Crystal; System; Method; Remark; Result
bare Ir(111) surface; N atom (bonded to H and 2 C, and to Ir of the surface) of intact adsorbed HNEtMe, θ = 0.98 nm⁻²; r²SCAN+rVV10; -; "bond length N-H 1.02 Å; shortest bond length N-C 1.48 Å; longest bond length N-C 1.49 Å; bond length N-Ir (to the surface) 2.19 Å; height above the adsorbate-free surface's top heavy atom 2.3 Å"
(100) surface of Si0.5Ge0.5 with each dimer capped by OH at silicon and H at germanium, the groups alternating sides along the row; "N atom (in C8H25HfN4; bonded to H, 2 C and Hf) of reacted Hf(NMe2)4 (turned into C8H25HfN4 (with H from the slab, on O)), θ = 0.82 nm⁻²"; r²SCAN+rVV10; "one random arrangement of the alloy; other products may be lower"; "bond length N-H 1.02 Å; bond length N-C 1.47 Å; bond length N-Hf 2.49 Å; height above the adsorbate-free surface's top heavy atom 1.8 Å"
(10-10)-oriented β-Si3N4 with surface concentrations of 4.5 × 10¹⁴ NH2/cm² and 4.5 × 10¹⁴ NH/cm²; "surface N atom (bonded to 2 H and Si, and to Ga of the adsorbate; donating 2 H bonds to N; 0.1 Å above the adsorbate-free surface's top heavy atom) beside intact adsorbed GaMe3, θ = 0.76 nm⁻²"; r²SCAN+rVV10; -; "bond length N-H 1.02 Å; bond length N-Si 1.77 Å; bond length N-Ga (to the adsorbate) 2.13 Å; shortest hydrogen-bond length from H to its acceptor (donated to N) 1.98 Å"
cubic GaP; N_P–H_i complex, defect charge 0, point group C3v; DFT-r2SCAN; -; "bond length N-H (at the defect, 64-site cell, one k-point) 1.048 Å; net spin moment 1 μB"
NH2/H-terminated AlN(10-10) (one NH2 on each top-layer Al, one H on each top-layer N); "surface N atom (bonded to 2 H and Al, and to Al of the adsorbate; donating 2 H bonds to N; 0.1 Å above the adsorbate-free surface's top heavy atom) beside intact adsorbed AlMe3, θ = 1.08 nm⁻²"; r²SCAN+rVV10; -; "bond length N-H 1.02 Å; bond length N-Al 1.90 Å; bond length N-Al (to the adsorbate) 2.03 Å; shortest hydrogen-bond length from H to its acceptor (donated to N) 2.32 Å"
NH2/H-terminated GaN(10-10) (one NH2 on each top-layer Ga, one H on each top-layer N); "surface N atom (bonded to 2 H and Ga, and to Hf of the adsorbate; donating an H bond to N; 0.1 Å above the adsorbate-free surface's top heavy atom) beside the adsorbed product of the step N-H* + Hf(NMe2)4 → N-Hf(NMe2)3* + HNMe2, θ = 1.01 nm⁻²"; r²SCAN+rVV10; the product may have lower forms; "bond length N-H 1.02 Å; bond length N-Ga 1.92 Å; bond length N-Hf (to the adsorbate) 2.40 Å; hydrogen-bond length from H to its acceptor (donated to N) 2.29 Å"
bare Cu(111) surface; "N atom (in H3N2; bonded to 2 H and N, and to Cu of the surface) of the adsorbed product of the step N2H4 → NHNH2* + H* (N2H4 dissociates at a bond to H), θ = 1.14 nm⁻²"; r²SCAN+rVV10; the product may have lower forms; "bond length N-H 1.02 Å; bond length N-N 1.45 Å; bond length N-Cu (to the surface) 2.05 Å; height above the adsorbate-free surface's top heavy atom 2.0 Å"
TiN(111) slab capped by a complete O plane in place of the next N plane, with one O–H bond per three capping O atoms; "N atom (in C12H35HfN4; bonded to H, 2 C and Hf; donating an H bond to O; one of 3 alike) of reacted Hf(NEtMe)4 (turned into C12H35HfN4 (with H3 from the slab, on O)), θ = 0.62 nm⁻²"; r²SCAN+rVV10; "an idealized termination; other products may be lower"; "bond length N-H 1.10 Å; shortest bond length N-C 1.48 Å; longest bond length N-C 1.50 Å; bond length N-Hf 2.20 Å; hydrogen-bond length from H to its acceptor (donated to O) 1.41 Å; height above the adsorbate-free surface's top heavy atom 2.3 Å"